| Formula | System | Functional | Remark | Hf 4f BE shift referenced to the hafnium-on-aluminum defect with charge +1 [eV] |
|---|---|---|---|---|
| aluminium nitride | Si-Hf pair (Si_Al–Hf_Al), charge 0, atom: Hf with 4 N at 2.02 to 2.17 Å, part of the defect | PBEsol ΔSCF on r2SCAN geometries | such values missed their lab check, which had only other elements; the frozen core may make Hf's shifts 10 to 20% too large | -1.26 |